First-principles data

## La3CoIn (space group C2/m)
r²SCAN results
reflectance (450 nm): 57 %
reflectance (550 nm): 58 %
reflectance (633 nm): 58 %
reflectance (650 nm): 58 %

## La3CuAu3 (space group #44)
r²SCAN results
reflectance (450 nm): 43 %
reflectance (550 nm): 54 %
reflectance (633 nm): 63 %
reflectance (650 nm): 64 %

## TaVSi (space group #129)
r²SCAN results
reflectance (450 nm): 53 %
reflectance (550 nm): 55 %
reflectance (633 nm): 54 %
reflectance (650 nm): 54 %

## Zr3Pt3ZnAl2 (space group Amm2)
r²SCAN results
reflectance (450 nm): 51 %
reflectance (550 nm): 58 %
reflectance (633 nm): 59 %
reflectance (650 nm): 58 %

## ZrCo2Ga5 (space group I4/mmm)
r²SCAN results
reflectance (450 nm): 47 %
reflectance (550 nm): 50 %
reflectance (633 nm): 49 %
reflectance (650 nm): 50 %

## DyAl3 (space group P63/mmc)
r²SCAN results
reflectance (450 nm): 60 %
reflectance (550 nm): 59 %
reflectance (633 nm): 59 %
reflectance (650 nm): 59 %

## Sr2Ag2Au (space group #12)
r²SCAN results
reflectance (450 nm): 55 %
reflectance (550 nm): 56 %
reflectance (633 nm): 55 %
reflectance (650 nm): 56 %

## Hf6Ru5Ir (space group #71)
r²SCAN results
reflectance (450 nm): 44 %
reflectance (550 nm): 47 %
reflectance (633 nm): 51 %
reflectance (650 nm): 52 %

## ErCuSb2 (space group #129)
r²SCAN results
reflectance (450 nm): 48 %
reflectance (550 nm): 48 %
reflectance (633 nm): 49 %
reflectance (650 nm): 49 %

## Mo4GaGeC2 (space group #187)
r²SCAN results
reflectance (450 nm): 48 %
reflectance (550 nm): 53 %
reflectance (633 nm): 60 %
reflectance (650 nm): 60 %

## SnTaV2O8 (space group #65)
r2SCAN+U results
reflectance (450 nm): 21 %
reflectance (550 nm): 20 %
reflectance (633 nm): 19 %
reflectance (650 nm): 18 %

## Sc8Au2C3N3 (space group #164)
r²SCAN results
reflectance (450 nm): 35 %
reflectance (550 nm): 47 %
reflectance (633 nm): 52 %
reflectance (650 nm): 51 %

## Mg3PdPt (space group #63)
r²SCAN results
reflectance (450 nm): 52 %
reflectance (550 nm): 66 %
reflectance (633 nm): 74 %
reflectance (650 nm): 75 %

## La2YAl3 (space group #65)
r²SCAN results
reflectance (450 nm): 63 %
reflectance (550 nm): 58 %
reflectance (633 nm): 65 %
reflectance (650 nm): 65 %

## La3Zn2Ga (space group #123)
r²SCAN results
reflectance (450 nm): 63 %
reflectance (550 nm): 62 %
reflectance (633 nm): 59 %
reflectance (650 nm): 59 %

## Sc3Hf4NbN8 (space group R-3m)
r²SCAN results
reflectance (450 nm): 25 %
reflectance (550 nm): 75 %
reflectance (633 nm): 85 %
reflectance (650 nm): 86 %